Computed values

At the r2SCAN + T-matrix and Boltzmann transport level, Pd on C's site in 3C-SiC (space group F-43m) (charge +2, no free-carrier scattering, 1e20 defects/cm³) (remark: this method missed its lab check on dopants that give free carriers; the defect's scattering is probably a little low; may not be converged in the phonon mesh) shows a lattice thermal conductivity at 300 K (with only the defect's force-constant change) of 264 W/(m K).